1. InGaZnO4 (amorphous), O atom (bonded to 2 In, 1 Ga and 1 Zn; 3.01 Å from the defect) at an O vacancy (charge 0; the missing O was bonded to 3 In; nearest metals In at 1.7 Å, In at 1.8 Å, In at 2.1 Å, Zn at 3.1 Å and In at 3.2 Å): DFT (r2SCAN) (remark: such values missed their lab check; a learned potential made the glass) quadrupole coupling C_Q of ¹⁷O 2.67 MHz, field-gradient asymmetry η 0.63